Compound	Symmetry	Case	Theory	Remark	Result
tetragonal PuOBr(1 0 0) surface	P4/nmm	10.1 Å slab	DFT-PBEsol	-	net magnetic moment μ 1.67 μB/atom
orthorhombic La₃Fe₂Cu₂Si₄	Immm	Bᵢ⁰ center, 33-atom supercell	GAM	-	D(E) averaged from about 0.4 eV below to about 0.4 eV above E_F 0.710 states/eV per atom
rhombohedral B₄PAsSb₂(112̄0) surface	R3m	8.7 Å slab	DFT (r2SCAN)	-	avg. NN distance r_NN 2.052 Å; slab thickness d between the centres of the outermost atoms 7.775 Å; minimum distance between any two atoms 1.892 Å
ZrTiAs2Te2	Imm2	neutral Ti vacancy, 30-atom cell	DFT (LDA)	-	D(E) averaged from about 0.4 eV below to about 0.4 eV above E_F 0.413 states/eV per atom
tetragonal IrCuZnGa(1 0 0) surface	I4̄m2	5.7 Å slab	HSE12	doubtful	D(E) averaged from about 0.2 eV below to about 0.2 eV above E_F 0.225 states/eV per atom
orthorhombic ZnCrAlS₄	Imma	-	MS-PBEl	-	maximum atom-resolved spin moment 2.950 Bohr magnetons
Sr2NiCuAs2	P-6m2	neutral Cu vacancy, 24-atom cell, from the pure elements	BEEF-vdW	-	formation energy E_f 0.61 eV
hexagonal LaCmCl₆	P6̄	-	PBEsol+SOC	-	maximum atom-resolved spin moment 6.480 Bohr magnetons; magnitude of the largest atomic orbital magnetic moment 0.091 Bohr magnetons; enthalpy of mixing ΔH_mix relative to CmCl3 and LaCl₃ in the P63/m structure 4.179 meV per atom
cubic Cs₂GeBr₆(1 1 0) surface	Fm3̄m	15.1 Å slab	PET-OMAD-S+D3(BJ) (machine-learned potential)	-	surface energy 0.27 J m-2
tetragonal MgSc₃Ni₂(1 1 0) surface	P4/mmm	4.4 Å slab	DFT-PBEsol	-	workfunction 3.28 eV
tetragonal Sr₂MnAsO₆	I4/m	N_{O} center (site 1 of 2), 1/24 substitution	DFT-PBEsol	-	computed electronic gap between occupied and empty levels 0.000 eV
tetragonal RuZnSn₄	I4/mcm	-	r2SCAN+SOC	doubtful	D(E) averaged from about 0.4 eV below to about 0.4 eV above E_F 0.271 states/eV per atom
Sr3LaFe4O12	Im-3m	neutral Sr vacancy, 40-atom cell	DFT (r2SCAN)	-	average outward relaxation of the first-neighbor shell around the defect 0.063 Å; largest host-atom relaxation distance 0.064 Å
tetragonal InSn₂Se₄(1 1 0) surface	I4̄2d	7.0 Å slab	MS-B86bl	-	workfunction 4.99 eV
trigonal SnGe₃C₂	P3m1	V_{Ge}⁰ center (site 1 of 3), 24-atom supercell	WC	-	D(E) averaged from about 0.4 eV below to about 0.4 eV above E_F 0.217 states/eV per atom
Na2MgSnSe4	I-4	(100) surface, 13.8 Å film	DFT-PBEsol	-	avg. NN distance r_NN 2.625 Å; slab thickness d between the centres of the outermost atoms 13.18 Å; minimum distance between any two atoms 2.460 Å